First-principles data

| Crystal | Space group | Case | Theory | Remark | Result |
|---|---|---|---|---|---|
| Y₂ZnGeN₄ | I4̄, no. 82 | cell parameters taken from Sc₂ZnGeN₄ | TASK | - | calculated smallest direct gap 3.760 eV |
| Rb₅H₄Cl | Immm, no. 71 | - | SOGGA | without LO-TO splitting | top optical phonon 674 cm-1 |
| SrAl | I4/mmm, no. 139 | - | DFT-PBEsol | - | phonon-limited resistivity at 300 K 79.8 μΩ cm |
| Ca3Ag2Si | P4/mmm | - | DFT-HSE06 | - | volume 24.9 Å³/atom |